Calculated properties

Within r²SCAN, lithium hexafluorobismuthate (LiBiF6) in R-3, rhombohedral (remark: without LO-TO splitting) is found to have a top zone-centre optical mode of 562 cm⁻¹.